First-principles data

BaNbO6Pa [P-31c, No. 163]
functional: r2SCAN shifted to the HSE06 gap
onset of direct absorption at 1 per μm: 5.05 eV
computed onset above band gap: 0.11 eV
onset of direct absorption at 10 per μm: 5.38 eV
direct absorption at 589 nm: 0.00 per μm
efficiency of an ideal solar cell 0.5 μm thick by direct absorption: 0.0 %

C4H14Li2O12P4 [C2/c, No. 15]
functional: r2SCAN+rVV10 shifted to the HSE06 gap
onset of direct absorption at 1 per μm: 7.88 eV
computed onset above band gap: 0.35 eV
onset of direct absorption at 10 per μm: 8.79 eV
direct absorption at 589 nm: 0.00 per μm
efficiency of an ideal solar cell 0.5 μm thick by direct absorption: 0.0 %

C15H18N2 [P-1, No. 2]
functional: r2SCAN+rVV10 shifted to the HSE06 gap
onset of direct absorption at 1 per μm: 4.02 eV
computed onset above band gap: 0.06 eV
onset of direct absorption at 10 per μm: 4.17 eV
direct absorption at 589 nm: 0.00 per μm
efficiency of an ideal solar cell 0.5 μm thick by direct absorption: 0.0 %

Mn4SnO8 [C2/m]
functional: r2SCAN+U shifted to the HSE06 gap
onset of direct absorption at 1 per μm: 3.05 eV
computed onset above band gap: 0.01 eV
onset of direct absorption at 10 per μm: 3.51 eV
direct absorption at 589 nm: 0.00 per μm
efficiency of an ideal solar cell 0.5 μm thick by direct absorption: 3.9 %